Simulation summary

rhombohedral GeBi2Te4 (space group R-3m), neutral O interstitial, supercell size: 28 atoms; rev-vdW-DF2; greatest distance moved by any host atom: 0.605 angstrom
monoclinic Sn2GeSi3N8 (space group Pm), neutral N vacancy (site 2 of 8), supercell size: 28 atoms; GGA-PBE; greatest distance moved by any host atom: 0.218 angstrom
wurtzite indium monophosphide (space group P63mc), neutral P self-interstitial, supercell size: 36 atoms; GGA-PBEsol; greatest distance moved by any host atom: 1.246 angstrom
cubic Ca3PbF8 (space group Pm-3m), neutral O interstitial, supercell size: 24 atoms; GGA-PBE; greatest distance moved by any host atom: 0.605 angstrom
trigonal InGaAlP3 (space group P3m1), neutral Al self-interstitial, supercell size: 24 atoms; GGA-PBEsol; greatest distance moved by any host atom: 2.459 angstrom
monoclinic barium titanium trisulfide (space group Pm), neutral Ti self-interstitial, supercell size: 30 atoms; GGA-PBE; greatest distance moved by any host atom: 0.971 angstrom
CaCoSi2O6 pyroxene, neutral H interstitial, supercell size: 40 atoms; GGA-PBEsol; greatest distance moved by any host atom: 0.258 angstrom
orthorhombic PtPdGe2 (space group Pmn21), neutral O interstitial, supercell size: 32 atoms; GGA-PBEsol; greatest distance moved by any host atom: 0.561 angstrom
trigonal TaWSSe3 (space group P3m1), neutral Se self-interstitial, supercell size: 24 atoms; PBE+D3(BJ); greatest distance moved by any host atom: 1.223 angstrom
CrFeO3 (space group R-3), neutral Cr interstitial, 40-atom cell; GGA-PBEsol; greatest distance moved by any host atom: 1.927 angstrom
hollandite-type KIr4O8 (space group I4/m), neutral B interstitial, supercell size: 26 atoms; GGA-PBE; greatest distance moved by any host atom: 1.552 angstrom
Nb2InC MAX phase (space group P63/mmc), neutral N interstitial, 32-atom cell; GGA-PBE; greatest distance moved by any host atom: 0.203 angstrom
AuCdSn2 (space group P-3m1), neutral H interstitial, 36-atom cell; GGA-PBEsol; greatest distance moved by any host atom: 0.234 angstrom
NbCrN (space group P4/nmm), neutral H interstitial, 24-atom cell; GGA-PBE; greatest distance moved by any host atom: 0.077 angstrom
cubic silver tetrathioarsenate (space group P-43m), neutral As-on-S antisite defect, supercell size: 32 atoms; r²SCAN; greatest distance moved by any host atom: 0.073 angstrom
rhombohedral Zr3Si3N8 (space group R3), neutral Cu interstitial, supercell size: 28 atoms; GGA-PBEsol; greatest distance moved by any host atom: 0.273 angstrom
Re2C (space group P63/mmc), neutral C interstitial, 24-atom cell; GGA-PBEsol; greatest distance moved by any host atom: 0.093 angstrom
tetragonal Ba2ScSbO6 (space group P4/mmm), neutral O self-interstitial, supercell size: 40 atoms; GGA-PBE; greatest distance moved by any host atom: 0.581 angstrom
hexagonal ZrWCS (space group P-6m2), neutral O interstitial, supercell size: 32 atoms; GGA-PBEsol; greatest distance moved by any host atom: 0.571 angstrom
Ga2PAs (space group R3m), neutral P interstitial, 32-atom cell; GGA-PBEsol; greatest distance moved by any host atom: 0.921 angstrom
tetragonal SrAu2O4 (space group I41/a), neutral O self-interstitial, supercell size: 28 atoms; GGA-PBEsol; greatest distance moved by any host atom: 0.696 angstrom
2H-molybdenum(IV) telluride (space group P63/mmc), neutral H interstitial, supercell size: 24 atoms; rVV10; greatest distance moved by any host atom: 0.096 angstrom
InGa3Sb4 (space group P-43m), neutral Li interstitial, 32-atom cell; GGA-PBE; greatest distance moved by any host atom: 0.078 angstrom
orthorhombic tungsten diphosphide, neutral P vacancy (4-fold site), supercell size: 36 atoms; GGA-PBE; greatest distance moved by any host atom: 0.279 angstrom
ZrNCl (space group R-3m), neutral Zr interstitial, 24-atom cell; PBE+D3(BJ); greatest distance moved by any host atom: 0.136 angstrom
tetragonal In2GaAs3 (space group I-4m2), neutral As self-interstitial, supercell size: 30 atoms; GGA-PBEsol; greatest distance moved by any host atom: 0.957 angstrom
C15 CaRh2, neutral O interstitial, supercell size: 24 atoms; r²SCAN; greatest distance moved by any host atom: 0.321 angstrom
cubic In4AsN3 (space group P-43m), neutral F interstitial, supercell size: 32 atoms; GGA-PBEsol; greatest distance moved by any host atom: 0.076 angstrom
ferroelectric orthorhombic hafnium(IV) oxide, neutral O self-interstitial, supercell size: 24 atoms; r²SCAN; greatest distance moved by any host atom: 0.682 angstrom
rutile chromium(IV) oxide, neutral H interstitial, supercell size: 24 atoms; r²SCAN; greatest distance moved by any host atom: 0.240 angstrom
triclinic LiGaMo2O8 (space group P-1), neutral O vacancy (site 6 of 8), supercell size: 24 atoms; GGA-PBEsol; greatest distance moved by any host atom: 0.291 angstrom
monoclinic Be5Pd (space group Cm), neutral C interstitial, biaxially strained by -0.5% in the (110) plane, cell of 36 atoms; GGA-PBE; greatest distance moved by any host atom: 0.527 angstrom